crystal & space group & theory & result \\
\hline
GaMn$_{2}$Ni$_{9}$ & P4/mmm & r²SCAN & orbital-resolved DOS at E$_{F}$ for Mn 3d (eV⁻¹ per Mn atom) 0.25; orbital-resolved DOS at E$_{F}$ for Ni 3d (eV⁻¹ per Ni atom) 0.50; orbital-resolved DOS at E$_{F}$ for Ga 4s (eV⁻¹ per Ga atom) 0.063; orbital-resolved DOS at E$_{F}$ for Ga 4p (eV⁻¹ per Ga atom) 0.22 \\
Au$_{14}$SbSn & Amm2 & r²SCAN & orbital-resolved DOS at E$_{F}$ for Au 5d (eV⁻¹ per Au atom) 0.092; orbital-resolved DOS at E$_{F}$ for Sn 5s (eV⁻¹ per Sn atom) 0.049; orbital-resolved DOS at E$_{F}$ for Sn 5p (eV⁻¹ per Sn atom) 0.55; orbital-resolved DOS at E$_{F}$ for Sb 5s (eV⁻¹ per Sb atom) 0.058; orbital-resolved DOS at E$_{F}$ for Sb 5p (eV⁻¹ per Sb atom) 0.60 \\
Ru$_{6}$SnTi$_{5}$ & Immm & r²SCAN & orbital-resolved DOS at E$_{F}$ for Ti 3d (eV⁻¹ per Ti atom) 0.14; orbital-resolved DOS at E$_{F}$ for Ru 4d (eV⁻¹ per Ru atom) 0.047; orbital-resolved DOS at E$_{F}$ for Sn 5s (eV⁻¹ per Sn atom) 0.003; orbital-resolved DOS at E$_{F}$ for Sn 5p (eV⁻¹ per Sn atom) 0.13 \\
CuLaSi$_{2}$Zn & I$\bar{4}$m2 & r²SCAN & orbital-resolved DOS at E$_{F}$ for La 5d (eV⁻¹ per La atom) 0.33; orbital-resolved DOS at E$_{F}$ for La 4f (eV⁻¹ per La atom) 0.11; orbital-resolved DOS at E$_{F}$ for Cu 3d (eV⁻¹ per Cu atom) 0.070; orbital-resolved DOS at E$_{F}$ for Zn 3d (eV⁻¹ per Zn atom) 0.011; orbital-resolved DOS at E$_{F}$ for Si 3p (eV⁻¹ per Si atom) 0.19 \\
AlGa$_{5}$La$_{6}$ & Immm & r²SCAN & orbital-resolved DOS at E$_{F}$ for La 5d (eV⁻¹ per La atom) 0.47; orbital-resolved DOS at E$_{F}$ for La 4f (eV⁻¹ per La atom) 0.060; orbital-resolved DOS at E$_{F}$ for Ga 4s (eV⁻¹ per Ga atom) 0.032; orbital-resolved DOS at E$_{F}$ for Ga 4p (eV⁻¹ per Ga atom) 0.22; orbital-resolved DOS at E$_{F}$ for Al 3p (eV⁻¹ per Al atom) 0.22 \\
Sc2Pd4GeSi & Amm2 & r²SCAN & orbital-resolved DOS at E$_{F}$ for Sc 3d (eV⁻¹ per Sc atom) 0.56; orbital-resolved DOS at E$_{F}$ for Pd 4d (eV⁻¹ per Pd atom) 0.19; orbital-resolved DOS at E$_{F}$ for Ge 4s (eV⁻¹ per Ge atom) 0.021; orbital-resolved DOS at E$_{F}$ for Ge 4p (eV⁻¹ per Ge atom) 0.40; orbital-resolved DOS at E$_{F}$ for Si 3p (eV⁻¹ per Si atom) 0.40 \\
B$_{2}$FeTa & Pnma & r²SCAN & orbital-resolved DOS at E$_{F}$ for Ta 5d (eV⁻¹ per Ta atom) 0.23; orbital-resolved DOS at E$_{F}$ for Fe 3d (eV⁻¹ per Fe atom) 0.38; orbital-resolved DOS at E$_{F}$ for B 2p (eV⁻¹ per B atom) 0.047 \\
In$_{3}$La$_{2}$Mg & Fmmm & r²SCAN & orbital-resolved DOS at E$_{F}$ for La 5d (eV⁻¹ per La atom) 1.14; orbital-resolved DOS at E$_{F}$ for La 4f (eV⁻¹ per La atom) 0.072; orbital-resolved DOS at E$_{F}$ for In 5s (eV⁻¹ per In atom) 0.014; orbital-resolved DOS at E$_{F}$ for In 5p (eV⁻¹ per In atom) 0.30 \\